First-principles data

| Formula | Symmetry | System | Theory | Remark | Result |
|---|---|---|---|---|---|
| Ir$_{3}$MnLa$_{2}$ | R-3m | - | r²SCAN | - | density of states within about 0.4 eV of the Fermi level 0.643 states/eV per atom; spin polarisation near the Fermi level -6.76 %; largest spin moment on one atom 3.706 μB |
| SnIn$_{2}$CaTe$_{4}$ | P2/m | Te$_{i}^{0}$ defect, periodic cell with 32 atoms | r²SCAN | - | density of states within about 0.4 eV of the Fermi level 0.360 states/eV per atom |
| PtY$_{2}$Si | Amm2 | V$_{Pt}^{0}$ defect, periodic cell with 24 atoms | PBEsol | - | density of states within about 0.4 eV of the Fermi level 0.649 states/eV per atom |
| AlB2-type manganese diboride | - | Y on the Mn site, 1 of 8 replaced | PBEsol | - | density of states within about 0.4 eV of the Fermi level 0.348 states/eV per atom; spin polarisation near the Fermi level 1.04 %; net spin moment of the cell 2.275 μB; largest spin moment on one atom 2.230 μB |
| Ti$_{2}$LaSrO$_{6}$ | Pmn2$_{1}$ | Sr$_{La}^{0}$ defect, periodic cell with 40 atoms | HSE06 | - | density of states within about 0.4 eV of the Fermi level 0.211 states/eV per atom |
| SrMg6Zn4 | P-6m2 | - | BEEF-vdW | doubtful | density of states within about 0.4 eV of the Fermi level 0.386 states/eV per atom |
| VNb$_{3}$ | Fm-3m | v$_{Nb}^{0}$ defect (next to 8 Nb), periodic cell with 32 atoms | PBEsol | - | density of states within about 0.4 eV of the Fermi level 1.301 states/eV per atom |
| NiAs-type TiSe | P6$_{3}$/mmc | Ir$_{Ti}$ defect, substitution level 1/18 | MS1 | doubtful: the cells may differ in a second way, such as a distortion that only some of them made, so their differences needn't come from the stated change | density of states within about 0.4 eV of the Fermi level 0.688 states/eV per atom |